Q: What does TPSS give for wurtzite InSb (P63mc) (+2% biaxial strain in the (0001) plane, other dimensions held)?
A: The energy relative to the unstrained cell is 7.355 meV/atom and the mean in-plane stress, positive in tension is 1.702 GPa.

Task: estimate the r²SCAN result for a nanosheet of HfTiS<sub>2</sub>Se<sub>2</sub>.
Answer: lattice constant a 3.614 Å, lattice constant b 6.246 Å, mean distance to the nearest neighbour 2.504 Å, height between the outermost atoms 3.111 Å, shortest distance from Ti to its first shell of neighbours 2.448 Å and longest distance from Ti to its first shell of neighbours 2.574 Å

Task: estimate the SevenNet-0 (machine-learned potential) result for Zr<sub>2</sub>TiGeO<sub>8</sub> (Cm) ((010) in-plane biaxial strain of -3.6%).
Answer: volume 13 Å³ per atom

Task: estimate the PBE0@PBE result for Mg<sub>2</sub>SiGeO<sub>6</sub> (R3).
Answer: calculated band gap 5.9 eV